First-principles data

- wurtzite AlN with La on 8.33% of the cation sites, with the dopants filling whole columns along c, stress-free, Al44La4N48 cell: r2SCAN+rVV10 (remark: this method missed its lab check) optical permittivity perpendicular to c 4.68, optical permittivity along c 4.74
- La-doped wurtzite Al0.75Sc0.25N with La on 8.33% of cation sites, film orientation (0001), -2% biaxial strain, Al32Sc12La4N48 simulation cell, one quasi-random structure: r2SCAN+rVV10 (remark: this method missed its lab check) optical permittivity perpendicular to c 5.28, optical permittivity along c 5.42
- Y-doped wurtzite GaN with Y on 33.3% of cation sites, film orientation (0001), 0% biaxial strain, Ga32Y16N48 simulation cell, one quasi-random structure: PBEsol (remark: the same calculation in r2SCAN+rVV10 missed its lab check) optical permittivity perpendicular to c 6.57, optical permittivity along c 6.65
- wurtzite GaN with Zn on 25% of the cation sites and Hf on 25% of the cation sites, stress-free, one quasi-random Ga24Zn12Hf12N48 cell: HSE06 (remark: the same calculation in r2SCAN+rVV10 missed its lab check) optical permittivity perpendicular to c 5.62, optical permittivity along c 5.79
- B-doped wurtzite AlN with B on 16.7% of cation sites, film orientation (0001), +2% biaxial strain, Al40B8N48 simulation cell, one quasi-random structure: LDA (remark: the same calculation in r2SCAN+rVV10 missed its lab check) optical permittivity perpendicular to c 4.66, optical permittivity along c 4.80
- w-Al0.67Sc0.33N:(Si,C) with Si substituting 4.17% of cations and C substituting 4.17% of anions, zero stress, one Al30Sc16Si2C2N46 special quasirandom structure (SQS): LDA (remark: the same calculation in r2SCAN+rVV10 missed its lab check) optical permittivity perpendicular to c 5.52, optical permittivity along c 5.88
- Li and V co-doped wurtzite AlN (4.17% and 4.17% of cation sites, respectively), zero stress, one Al44Li2V2N48 special quasirandom structure (SQS): r2SCAN (remark: the same calculation in r2SCAN+rVV10 missed its lab check) optical permittivity perpendicular to c 4.54, optical permittivity along c 4.81
- Mg and Si co-doped wurtzite Al0.75Sc0.25N (4.17% and 4.17% of cation sites, respectively), zero stress, one Al32Sc12Si2Mg2N48 special quasirandom structure (SQS): HSE06 (remark: the same calculation in r2SCAN+rVV10 missed its lab check) optical permittivity perpendicular to c 4.60, optical permittivity along c 4.80
- Ga-doped wurtzite AlN with Ga on 33.3% of cation sites, zero stress, one Al32Ga16N48 special quasirandom structure (SQS): r2SCAN+rVV10 (remark: this method missed its lab check) optical permittivity perpendicular to c 4.55, optical permittivity along c 4.72
- wurtzite Al0.67Sc0.33N with Lu on 2.08% of the cation sites, stress-free, one quasi-random Al31Sc16LuN48 cell: r2SCAN (remark: the same calculation in r2SCAN+rVV10 missed its lab check) optical permittivity perpendicular to c 5.00, optical permittivity along c 5.23
- wurtzite AlN with Fe on 4.17% of the cation sites, stress-free, one quasi-random Al46Fe2N48 cell: r2SCAN (remark: the same calculation in r2SCAN+rVV10 missed its lab check) optical permittivity perpendicular to c 4.36, optical permittivity along c 4.57
- B-doped wurtzite AlN with B on 20.8% of cation sites, zero stress, one Al38B10N48 special quasirandom structure (SQS): PBEsol (remark: the same calculation in r2SCAN+rVV10 missed its lab check) optical permittivity perpendicular to c 4.72, optical permittivity along c 4.93
- B and La co-doped wurtzite AlN (8.33% and 8.33% of cation sites, respectively), zero stress, one Al40B4La4N48 special quasirandom structure (SQS): r2SCAN (remark: the same calculation in r2SCAN+rVV10 missed its lab check) optical permittivity perpendicular to c 4.78, optical permittivity along c 4.85
- wurtzite AlN with C on 2.08% of the anion sites and O on 2.08% of the anion sites, stress-free, Al48CN46O cell: r2SCAN (remark: the same calculation in r2SCAN+rVV10 missed its lab check) optical permittivity perpendicular to c 4.19, optical permittivity along c 4.39
- wurtzite GaN doped with Ge (12.5% of cation sites), charge-compensated by cation vacancies (4.17% of cation sites), zero stress, one Ga40Ge6N48 special quasirandom structure (SQS): HSE06 (remark: the same calculation in r2SCAN+rVV10 missed its lab check) optical permittivity perpendicular to c 5.06, optical permittivity along c 5.19
- Sc-doped wurtzite GaN with Sc on 50% of cation sites, film orientation (0001), -2% biaxial strain, Ga24Sc24N48 simulation cell, one quasi-random structure: LDA (remark: the same calculation in r2SCAN+rVV10 missed its lab check) optical permittivity perpendicular to c 6.29, optical permittivity along c 6.56
- Ga-doped wurtzite Al0.67Sc0.33N with Ga on 16.7% of cation sites, film orientation (0001), +3% biaxial strain, Al24Sc16Ga8N48 simulation cell, one quasi-random structure: LDA (remark: the same calculation in r2SCAN+rVV10 missed its lab check) optical permittivity perpendicular to c 5.66, optical permittivity along c 6.04
- Gd-doped wurtzite AlN with Gd on 4.17% of cation sites, zero stress, one Al46Gd2N48 special quasirandom structure (SQS): r2SCAN+rVV10 (remark: this method missed its lab check) optical permittivity perpendicular to c 4.37, optical permittivity along c 4.53
- wurtzite AlN with Mg on 16.7% of the cation sites and Ti on 16.7% of the cation sites, (0001) film at +2% biaxial strain, one quasi-random Al32Mg8Ti8N48 cell: PBEsol (remark: the same calculation in r2SCAN+rVV10 missed its lab check) optical permittivity perpendicular to c 5.47, optical permittivity along c 5.91
- charge-compensated wurtzite Al0.75Sc0.25N with 4.17% of the cation sites and 4.17% of the N sites vacant, zero stress, one Al34Sc12N46 special quasirandom structure (SQS): r2SCAN+rVV10 (remark: this method missed its lab check) optical permittivity perpendicular to c 4.81, optical permittivity along c 4.98
- Zn and Si co-doped wurtzite GaN (16.7% and 16.7% of cation sites, respectively), film orientation (0001), 0% biaxial strain, Ga32Zn8Si8N48 simulation cell, one quasi-random structure: PBEsol (remark: the same calculation in r2SCAN+rVV10 missed its lab check) optical permittivity perpendicular to c 5.79, optical permittivity along c 6.00
- wurtzite GaN with B on 8.33% of the cation sites, (0001) film at +2% biaxial strain, one quasi-random Ga44B4N48 cell: r2SCAN (remark: the same calculation in r2SCAN+rVV10 missed its lab check) optical permittivity perpendicular to c 5.55, optical permittivity along c 5.55
- La-doped wurtzite Al0.67Sc0.33N with La on 16.7% of cation sites, film orientation (0001), +3% biaxial strain, Al24Sc16La8N48 simulation cell, one quasi-random structure: r2SCAN+rVV10 (remark: this method missed its lab check) optical permittivity perpendicular to c 5.85, optical permittivity along c 6.03
- Y-doped wurtzite GaN with Y on 8.33% of cation sites, film orientation (0001), +3% biaxial strain, Ga44Y4N48 simulation cell, one quasi-random structure: PBEsol (remark: the same calculation in r2SCAN+rVV10 missed its lab check) optical permittivity perpendicular to c 6.38, optical permittivity along c 6.38
- La-doped wurtzite AlN (25% of cations replaced), dopants in full columns along [0001], no applied stress or strain, modeled with an Al36La12N48 cell: r2SCAN+rVV10 (remark: this method missed its lab check) optical permittivity perpendicular to c 5.64, optical permittivity along c 5.43
- Zn and Sn co-doped wurtzite AlN (25% and 25% of cation sites, respectively), zero stress, one Al24Zn12Sn12N48 special quasirandom structure (SQS): r2SCAN+rVV10 (remark: this method missed its lab check) optical permittivity perpendicular to c 5.55, optical permittivity along c 5.82
- Sc-doped wurtzite GaN (16.7% of cations replaced), dopants in full columns along [0001], no applied stress or strain, modeled with a Ga40Sc8N48 cell: r2SCAN (remark: the same calculation in r2SCAN+rVV10 missed its lab check) optical permittivity perpendicular to c 5.58, optical permittivity along c 5.69
- wurtzite GaN with Li on 8.33% of the cation sites and P on 8.33% of the cation sites, stress-free, one quasi-random Ga40Li4P4N48 cell: HSE06 (remark: the same calculation in r2SCAN+rVV10 missed its lab check) optical permittivity perpendicular to c 5.03, optical permittivity along c 5.19
- Mg and Ta co-doped wurtzite AlN (4.17% and 2.08% of cation sites, respectively), zero stress, one Al45Mg2TaN48 special quasirandom structure (SQS): PBEsol (remark: the same calculation in r2SCAN+rVV10 missed its lab check) optical permittivity perpendicular to c 4.66, optical permittivity along c 4.93
- Ca and Ti co-doped wurtzite AlN (16.7% and 16.7% of cation sites, respectively), film orientation (0001), 0% biaxial strain, Al32Ca8Ti8N48 simulation cell, one quasi-random structure: r2SCAN+rVV10 (remark: this method missed its lab check) optical permittivity perpendicular to c 5.17, optical permittivity along c 5.36
- Mg and Ge co-doped wurtzite GaN (8.33% and 8.33% of cation sites, respectively), zero stress, one Ga40Mg4Ge4N48 special quasirandom structure (SQS): PBEsol (remark: the same calculation in r2SCAN+rVV10 missed its lab check) optical permittivity perpendicular to c 5.84, optical permittivity along c 6.03
- wurtzite GaN, (0001) film at +3% biaxial strain: LDA (remark: the same calculation in r2SCAN+rVV10 missed its lab check) optical permittivity perpendicular to c 5.96, optical permittivity along c 5.90